Hf3ZrTi2C3N3 in No. 157 by rVV10 (remark: doubtful: it includes the strain energy of another functional's geometry) → energy relative to the composition-weighted average of HfZrCN and HfTiCN in their P3m1 forms 11.91 meV/atom